Computed values

Within HSE06-D3(BJ)//r2SCAN+rVV10, the etch step (*Si)2(*SiCl)SiCl + HF(g) → (*Si)2(*SiCl)SiF + HCl(g) (HF replacing Cl) on Si(100)-(2×1), with one Cl on each dimer atom (1.18 nm² cell) (remark: its k-points omit Γ, so the gap may be too wide) is found to have a position of the slab's lowest empty electronic level after the step and loss of any gaseous product (vacuum level set to zero) of -4.66 eV. Within r2SCAN+rVV10, the etch step (*O)SiF3 + HF(g) → *OH + SiF4(g) (HF breaking the last Si-O back bond; once the site has reacted with 1 HF) on a-SiO<sub>2</sub> with 4.1 F atoms/nm² (four-coordinate Si site, Si-F = 1.56/1.57/1.57 Å and Si-O = 1.61 Å in the initial state, 1.61 Å bond dissociates, 1.45 nm² periodic cell) (remark: one edge is a state of the slab's back; one patch of a glass that a learned potential made; one site of one small amorphous model; the surface is metastable, as it has a lower form) is found to have a position of the slab's lowest empty electronic level after the step and loss of any gaseous product (vacuum level set to zero) of -2.52 eV. Within r2SCAN+rVV10, the etch step (*N)2(*NH)SiF + HF(g) + H2O(g) → (*N)2SiF2···*NH2 + H2O(g) (HF adding across the Si-N back bond (to *NH), with H2O as the proton's relay) on (0001) surface of β-Si<sub>3</sub>N<sub>4</sub> terminated by F (6.0 nm⁻²) and NH (6.0 nm⁻²) (A<sub>cell</sub> = 1.50 nm²) (remark: one edge is a state of the slab's back) is found to have a position of the slab's lowest empty electronic level after the step and loss of any gaseous product (vacuum level set to zero) of -1.85 eV. The etch step (*Si)2(*SiH)Ge(OH) + H2O(g) + H2O(g) → (*Si)(*SiH)Ge(OH)2 + *SiH + H2O(g) (H2O breaking the Ge-Si back bond, with a second H2O as the proton's relay) on Si<sub>0.5</sub>Ge<sub>0.5</sub>(100)-(2×1):H (one H per dimer atom) (central Ge with r(Ge–O) = 1.81 Å and r(Ge–Si) = 2.40, 2.41, 2.46 Å before reaction, scissile bond 2.41 Å, A<sub>cell</sub> = 1.22 nm²) was studied in HSE06-D3(BJ)//r2SCAN+rVV10 (remark: its k-points omit Γ, so the gap may be too wide; one random arrangement of the alloy), where its position of the slab's lowest empty electronic level after the step and loss of any gaseous product (vacuum level set to zero) equals -3.18 eV. Within HSE06-D3(BJ)//r2SCAN+rVV10, the reaction H* + H* → H2(g) (recombinative desorption) at two neighbouring top atoms (C-H and C-H) on H-covered diamond(111) (A<sub>cell</sub> = 0.88 nm²) (remark: its k-points omit Γ, so the gap may be too wide) is found to have a slab ε<sub>LUMO</sub> referenced to the vacuum level (after the step, any evolved gas removed) of -1.58 eV. Within r2SCAN+rVV10, the etch step (*Ge)3GeH + H2O(g) + H2O(g) → (*Ge)3Ge(OH) + H2(g) + H2O(g) (H2O replacing H, with a second H2O as the proton's relay) on H-terminated Ge(111) (one H per surface Ge atom) (A<sub>cell</sub> = 1.25 nm²) (remark: its k-points omit Γ, so the gap may be too wide) is found to have a position of the slab's lowest empty electronic level after the step and loss of any gaseous product (vacuum level set to zero) of -3.27 eV. The etch step *Ga + *OH + HF(g) → *Ga-F + H2O(g) (HF turning OH into H2O) on hydroxylated β-Ga2O3(010), with 5.8 terminal OH and 5.8 bridging OH per nm² (A<sub>cell</sub> = 1.37 nm²) was studied in HSE06-D3(BJ)//r2SCAN+rVV10, where its position of the slab's lowest empty electronic level after the step and loss of any gaseous product (vacuum level set to zero) equals -3.55 eV. Within HSE06-D3(BJ)//r2SCAN+rVV10, the reaction N-AlMe2* + NH2 → N-AlMe(CH2)* + NH3 (hydrogen abstraction by a radical; following N-H* + AlMe3 → N-AlMe2* + CH4; the grafted Al is bonded to one N and one NH2 of the surface) on NH<sub>2</sub>/H-terminated AlN(10-10) (one NH<sub>2</sub> per surface Al, one H per surface N) (A<sub>cell</sub> = 0.93 nm²) is found to have a slab ε<sub>LUMO</sub> referenced to the vacuum level (after the step, any evolved gas removed) of -2.21 eV. The etch step (*C)3SiH + H2O(g) + H2O(g) → (*C)3Si(OH) + H2(g) + H2O(g) (H2O replacing H, with a second H2O as the proton's relay) on 4H-SiC(0001), with one H on each top Si atom (0.98 nm² cell) was studied in HSE06-D3(BJ)//r2SCAN+rVV10 (remark: on the hexagonally stacked one of this polytype's two terraces), where its position of the slab's lowest empty electronic level after the step and loss of any gaseous product (vacuum level set to zero) equals -2.99 eV. Within HSE06-D3(BJ)//r2SCAN+rVV10, the etch step *Mg + *OH + HCl(g) → *Mg-Cl + H2O(g) (HCl turning OH into H2O; once the site has reacted with 1 HCl) on clean MgO(100) (A<sub>cell</sub> = 1.41 nm²) is found to have a position of the slab's lowest empty electronic level after the step and loss of any gaseous product (vacuum level set to zero) of -2.50 eV.